{"compound": "TaB₂", "space_group": "P6/mmm, #191", "system": "niobium diffusing by the vacancy mechanism, on Ta's site, paired with a vacancy of Ta", "method": "PBEsol on r²SCAN geometries", "remark": "not checked against measurements", "solute–vacancy binding enthalpy at 0 K (positive when the pair is bound) [eV]": -0.01}
{"compound": "LiF surface with (100) orientation", "system": "reaction Li* + F* + CF3COOH(g) → Li(CF3COO)* + HF(g) at a top Li atom (originally bonded to 5 F), 1.18 nm² cell", "method": "RPBE//r²SCAN+rVV10", "remark": "not checked against measurements", "ligand uptake energy (negative = exothermic) [eV]": 0.73}
{"compound": "amorphous 4:1:1 indium-gallium-zinc oxide", "system": "O atom (of a hydroxyl; neighbours Ga at 1.98 Å (which has 4 O), Zn at 2.05 Å (4 O), In at 2.23 Å (6 O); H at 1.023 Å; 1.02 Å from the defect) at interstitial H (charge +1; as a hydroxyl; nearest metals Zn at 2.4 Å, Ga at 2.5 Å, In at 2.6 Å, In at 2.8 Å and In at 2.9 Å), 1 eV broadening, energy scale calibrated to ZnO's measured peak", "method": "r²SCAN with half a core hole", "remark": "not checked against measurements; a learned potential made the glass", "O K-edge XAS peak cross-section (1st of 3 peaks) [Mb]": 0.84, "O K-edge XAS peak cross-section (peak 2 of 3) [Mb]": 1.05, "oxygen K-edge X-ray absorption cross section at peak 3 of 3 [Mb]": 1.23}
{"compound": "F-terminated monoclinic HfO₂(001) (7.6 bridging F/nm²)", "system": "N atom (bonded to 2 H and N, and to Hf of the surface; donating an H bond to F; one of 2 alike) of intact adsorbed N2H4, coverage 0.95 per nm²", "method": "r²SCAN ΔSCF on r²SCAN+rVV10 geometries", "remark": "its lab check passed, but had no case like this; one of several forms of this termination; the surface is metastable, as it has a lower form", "BE(N 1s) relative to E_vac of the surface prior to adsorption (single-line experimental calibration) [eV]": 407.12}
{"compound": "the reaction SiHCl2* → SiHCl* + Cl* on Si/Ti-terminated Ti5Si3(0001)", "method": "RPBE//rev-vdW-DF2", "remark": "the program warned about an electronic state; no saddle was found on the path", "barrier along the proposed path, relative to the adsorbed reactant [eV]": 0.24}
{"compound": "AlN (wurtzite), Ga content 4.17% and Gd content 4.17% of cation sites", "system": "stress-free, one quasi-random Al44Ga2Gd2N48 cell, single domain", "method": "GGA-PBEsol", "remark": "the same calculation in r2SCAN+rVV10 missed its lab check", "piezoelectric coefficient d33 [pm/V]": 6.6, "piezoelectric coefficient d31 [pm/V]": -2.8, "piezoelectric coefficient d15 [pm/V]": -3.7, "piezoelectric strain coefficient d33,f of a laterally clamped film, along c [pm/V]": 4.74}
{"compound": "MgZn₇Se₈", "space_group": "F4̄3m, #216", "system": "carbon atom occupying a selenium lattice site (CSe), an ordered alloy, on the 16e site with 3 Zn + 1 Mg neighbours at a mean 2.47 Å", "method": "HSE06 hybrid DFT", "nearest-neighbor C-Se distance (charge state +2) [Å]": 1.85, "Δr(C) from the lattice site, q = +2 [Å]": 1.32, "nearest-neighbor C-Se distance (charge state +1) [Å]": 1.97, "Δr(C) from the lattice site, q = +1 [Å]": 1.25, "nearest-neighbor C-Zn distance (charge state 0) [Å]": 2.03, "Δr(C) from the lattice site, q = 0 [Å]": 0.16}
{"compound": "clean Al(111) surface", "system": "band of the rock of CH3 bonded to Si (the highest in wavenumber of 3 such; 3 modes per cell) at the reacting site after the step SiMe3(NMe2) → SiMe3* + NMe2*, 1.1 nm² cell", "method": "r²SCAN+rVV10", "remark": "such values missed their lab check in r2SCAN+rVV10; the product may have lower forms", "lowest harmonic frequency in the band [cm⁻¹]": 824, "ω_harm (highest mode of the band) [cm⁻¹]": 841}
{"compound": "C_Si + H near the HfO₂/Si(001) interface", "system": "3.2 Å into the Si from interface 1, the upper (001) face of Si against HfO2", "method": "r2SCAN meta-GGA", "remark": "one site in one model; the passivant doesn't stay bonded at the defect; its depth differs with its charge; this method missed its lab check", "relaxed O-H bond length, charge +1 [Å]": 0.965, "oxygen–hydrogen harmonic stretching wavenumber, charge state +1 [cm⁻¹]": 3726, "anharmonic O-H stretch wavenumber, charge state +1 [cm⁻¹]": 3534, "harmonic O-D bond-stretching wavenumber, charge state q = +1 [cm⁻¹]": 2713, "anharmonic ν(O-D), q = +1 [cm⁻¹]": 2611}
{"compound": "amorphous oxide of Ga and Zn in the atomic ratio 1:5", "system": "O atom (bonded to 1 Ga and 2 Zn; 3.68 Å from the defect) at an O vacancy with one H 2.5 Å away (charge -1; as H on metal; the missing O was bonded to 1 Ga and 3 Zn; the metals nearest to the vacant site are Ga at 1.6 Å, Zn at 1.6 Å, Zn at 1.7 Å, Zn at 2.5 Å and Ga at 3.2 Å)", "method": "r2SCAN meta-GGA", "remark": "not checked against measurements; a learned potential made the glass; metals trap two of the electrons, and in HSE06 such forms are almost never as stable as charge +1; without the cell's charged background, about 0.2 eV higher per unit of positive charge; with the core hole its sign may differ", "initial-state O 1s core-level binding energy shift relative to the O average in the defect-free film [eV]": -0.36, "initial-state contribution to the O 1s binding energy shift, referenced to the same atom with no defect present [eV]": 0.16}
{"compound": "BaTiO₃", "space_group": "P4mm, #99", "system": "tetragonal perovskite structure, in shear on (011) along [100], other stresses relaxed", "method": "r2SCAN meta-GGA", "remark": "in r2SCAN the structure is unstable, or nearly so, even before it's strained", "relative volume change at 14% shear strain [%]": 4.2, "relative volume change at 15.8% shear strain [%]": 5.7, "relative volume change at 17.5% shear strain [%]": 7.5, "relative volume change at 21% shear strain [%]": 11.8}
{"compound": "IrAl", "space_group": "Pm3̄m, #221", "system": "silver diffusing by the vacancy mechanism, on Ir's site, paired with a vacancy of Ir", "method": "RPBE on r²SCAN geometries", "remark": "not checked against measurements", "solute–vacancy binding enthalpy at 0 K (positive when the pair is bound) [eV]": -0.04}
{"compound": "ScAl₇N₈", "space_group": "Cm, #8", "system": "gold atom occupying a scandium lattice site (AuSc), an ordered alloy", "method": "G₀W₀@r²SCAN + r²SCAN relaxation energies", "remark": "spin-orbit coupling matters here, and is left out; less sure for a partly filled d or f shell; the host's gap may be too narrow; not converged with the cell's size; not checked against measurements", "(−/2−) charge transition level above the VBM [eV]": 3.12}
{"compound": "Si(100)-(2×1), with one Br on each dimer atom", "system": "one impact of a neutral 50 eV Ar atom, incident at 55° from the normal, on a line that passes 1.80 Å from Br 2.1 Å above the top and 1.84 Å from Br 2.1 Å above the top, slab at 0 K, at the moment of the greatest force on the projectile", "method": "HSE06 on r²SCAN geometries", "remark": "not checked against measurements; one trajectory, not a mean", "potential energy change ΔE_pot from the resting slab and far-off projectile [eV]": 22.48}
{"compound": "wurtzite AlN", "space_group": "P6₃mc, #186", "system": "zirconium-silicon pair (ZrAl–SiAl), charge 0, spin 1, about C1 symmetry, nucleus: Zr with 5 N at 2.12 to 2.67 Å, part of the defect and with the most spin", "method": "DD-PBE0 on HSE06 geometries", "remark": "hardly checked against measurements for such a metal; much of the isotropic part may be the PAW potential's error; the isotropic part is numerically unsure by about 3 MHz; the orbital term is left out, and may be large; the isotropic part lacks core polarization", "isotropic hyperfine parameter a for zirconium-91 [MHz]": 75.1}
{"compound": "a free-standing (-111) film of 6 cation layers cut from monoclinic (P21/c) ZrO2", "system": "bare, doped with 1 Be for Zr and 1 O vacancy per 44 Å² cell, dopants in the middle layers", "method": "one-shot HSE06 on r²SCAN+rVV10 orbitals and geometries", "remark": "not checked against measurements; the k-mesh can miss a band edge", "depth of the valence band maximum below the higher of the two surface vacuum levels [eV]": 7.55, "IE (lower-E_vac face) [eV]": 7.23, "EA (higher-vacuum-level surface) [eV]": 2.92, "depth of the conduction band minimum below the lower of the two surface vacuum levels [eV]": 2.61, "calculated band-gap energy (counting any surface states) [eV]": 4.6}
{"compound": "zinc-blende GaAs", "system": "copper-boron pair (CuGa–BGa), charge -2, Cs symmetry, local vibrational mode: the 2nd highest of 3", "method": "r2SCAN meta-GGA", "harmonic frequency [cm⁻¹]": 476, "harmonic vibrational frequency (64-site supercell, single k-point) [cm⁻¹]": 479, "harmonic wavenumber ν̃ after ¹¹B → ¹⁰B isotope substitution of the defect boron atom [cm⁻¹]": 498}
{"compound": "amorphous oxide of In and Zn in the atomic ratio 1:2", "system": "In atom (bonded to 5 O; 3.84 Å from the defect) at two interstitial H from a split H2 (charge 0; as one H on metal and a hydroxyl; the metals nearest to either H are Zn at 1.6 Å, Zn at 2.4 Å, Zn at 2.4 Å, Zn at 2.5 Å and In at 2.6 Å)", "method": "r2SCAN meta-GGA", "remark": "not checked against measurements; a learned potential made the glass; with the core hole its sign may differ", "initial-state In 1s core-level binding energy shift relative to the In average in the defect-free film [eV]": 0.18, "initial-state contribution to the In 1s binding energy shift, referenced to the same atom with no defect present [eV]": 0.05}
{"compound": "4H-SiC (P63mc) with Mn on 1.56% of the Si sites (7.6×10²⁰ cm⁻³)", "system": "periodic array of neutral dopants, site beside 4 C (quasi-cubic), at the undoped r2SCAN lattice, site symmetry 3m, no spin-orbit coupling", "method": "HSE06 on r²SCAN geometries", "remark": "not checked against measurements; another form is close in energy, and other methods may prefer it", "calculated centre of the second-lowest majority-spin Mn d defect level in the gap relative to the valence-band edge [eV]": 1.48, "calculated bottom of the second-lowest majority-spin Mn d level in the gap (above the valence band edge) [eV]": 1.45, "calculated top of the second-lowest majority-spin Mn d level in the gap (above the valence band edge) [eV]": 1.52, "filling of the second-lowest majority-spin Mn d level in the gap [%]": 20, "share on Mn of the second-lowest majority-spin Mn d level in the gap [%]": 36}
{"compound": "gas-phase dissociative ionization e⁻ + Nb(SiMe3)F4 → Nb(SiMe3)F3 + F⁺ + 2 e⁻", "method": "ωB97M-V//ωB97X-D3(BJ)", "remark": "not checked against measurements", "thermochemical onset at 0 K [eV]": 22.77}
{"compound": "gaseous MnCpF", "system": "name: (cyclopentadienyl)fluoromanganese", "method": "binary-encounter-Bethe (BEB) theory on G0W0 levels//ωB97X-D3(BJ)", "remark": "not checked against measurements", "peak value of the total electron ionisation cross-section Q_ion [Å²]": 16.0, "peak position of the electron-impact ionization cross section [eV]": 84}
{"compound": "formation of Zn(C₂H₅)* and C₂H₅* from Zn(C₂H₅)₂* on the (0001) facet of Ru already carrying 4.9 C₂H₅* per nm²", "system": "1.02 nm² cell", "method": "harmonic transition-state theory on RPBE//rev-vdW-DF2", "remark": "an adsorbed state may be short-lived; the layer has a lower arrangement that the search missed; the search may have missed a lower arrangement of the layer; no saddle, as the path falls straight to the products; may be too fast, as any rise to the separated fragments isn't counted; the reactant is unbound in this method, so this means little", "base-10 logarithm of the forward reaction rate constant in s⁻¹ at 200 °C": 10.3, "base-10 logarithm of the forward reaction rate constant in s⁻¹ at 300 °C": 10.7, "base-10 logarithm of the forward reaction rate constant in s⁻¹ at 400 °C": 11.0}
{"compound": "diffusion of the pair of substitutional Cl and a vacancy on Al sites along the Σ5 (310)[001] symmetric tilt grain boundary in L12 Al3Sc", "method": "GGA-PBEsol", "remark": "not checked against measurements", "migration barrier along [001] [eV]": 1.38}
{"compound": "aqueous conversion of [Bi(C2H5O7P2)(H2O)4] (roughly pentagonal bipyramidal, singlet, ligand bound by 1 alcohol O and 2 phosphoryl O, protonated at phosphoryl O ×2) to [Bi(C2H5O7P2)(H2O)5] (dodecahedral, singlet, ligand bound by 3 phosphoryl O, protonated at alcohol O and phosphoryl O)", "system": "balanced by liquid water; ligand, in any protonation state: 1-hydroxyethane-1,1-diphosphonate", "method": "LC-ωPBE-D3(BJ)/SMD//B3LYP-D4 with no outer waters", "remark": "not checked against measurements", "standard Gibbs free energy change at 25 °C [kJ/mol]": 11.5}